{"compound": "CaCuSn", "space_group": "Pnma", "system": "neutral Caᵢ center, 24-atom cell", "method": "GGA-PBEsol", "density of states within about 0.4 eV of the Fermi energy [states/eV per atom]": 0.438}
{"compound": "CrGaSe₃", "space_group": "Cc", "system": "Ti_Cr center, 1 in 6", "method": "rVV10", "net spin magnetic moment per cell [Bohr magnetons]": 16, "largest atomic spin magnetic moment [Bohr magnetons]": 2.982}
{"compound": "Cu₂HgSnTe₄", "space_group": "I-42m", "system": "Na_Hg center, 1 in 4", "method": "WC", "remark": "doubtful: it includes the strain energy of another functional's geometry", "energy of substitution [eV]": -0.5}
{"compound": "Pt7Ag5", "space_group": "C2/m", "system": "(001) surface, 6.9 Å film", "method": "v2-sregTM", "work function Φ [eV]": 5.4}
{"compound": "CsAlH₂", "space_group": "Cmcm", "system": "(100) surface, 11.9 Å film", "method": "r2SCAN+SOC", "ionization energy [eV]": 2.1}
{"compound": "ZrRhSn", "space_group": "P-62c", "system": "Bi substituting for Sn, 1 in 12", "method": "optB88-vdW", "density of states within about 0.4 eV of the Fermi energy [states/eV per atom]": 0.426}
{"compound": "Pd₅Au₄Ag₂", "space_group": "P-1", "method": "GGA-PBEsol", "ΔH_f [eV/atom]": -0.1}
{"compound": "Co₃Pt₂Al", "space_group": "P4/mmm", "method": "r²SCAN", "density of states within about 0.2 eV of the Fermi energy [states/eV per atom]": 0.513, "spin polarization near E_F [%]": -39.46, "largest atomic spin magnetic moment [Bohr magnetons]": 2.211}
{"compound": "rock-salt indium monoarsenide", "system": "Li_In center, 1 in 16", "method": "GGA-PBEsol", "remark": "doubtful", "energy of substitution [eV]": -0.1}
{"compound": "Cs3FeBr5", "space_group": "I4/mcm", "system": "Bi substituting for Fe, 1 in 4", "method": "HSE", "calculated occupied-unoccupied gap [eV]": 1.730, "net spin magnetic moment per cell [Bohr magnetons]": 13, "largest atomic spin magnetic moment [Bohr magnetons]": 3.628}
{"compound": "RbAlC₂O₆", "space_group": "R-3", "system": "Ge_Al center, 1 in 4", "method": "r²SCAN", "lattice parameter a [Å]": 4.745, "c-axis lattice parameter [Å]": 19.21, "average nearest-neighbor distance at the 6-coordinate dopant site [Å]": 2.045, "volume change per atom [%]": 2.506}
{"compound": "BiSbTe3", "space_group": "Pmn21", "system": "sheet, 2 layers", "method": "rVV10", "cleaving energy [J/m²]": 0.5}
{"compound": "Nb₂VPd₉", "space_group": "P4/mmm", "system": "neutral Va_Pd center (site 3 of 4), 24-atom cell", "method": "r²SCAN", "mean outward NN displacement Δr around the defect [Å]": -0.042, "maximum host-atom displacement [Å]": 0.072}
{"compound": "CaMg₁₄Zr", "space_group": "P4/mmm", "system": "neutral Zr_Mg center (site 1 of 5), 32-atom cell", "method": "GGA-PBEsol", "density of states within about 0.4 eV of the Fermi energy [states/eV per atom]": 0.622}
{"compound": "YHBr₂", "space_group": "R3m", "system": "neutral Va_H center, 28-atom cell, from the pure elements", "method": "r2SCAN+D3(BJ)", "defect formation enthalpy ΔH_f [eV]": 1.2}
{"compound": "Hf₄Ta₄Mn₇Ru", "space_group": "P-43m", "method": "r²SCAN", "volume [Å3/atom]": 15}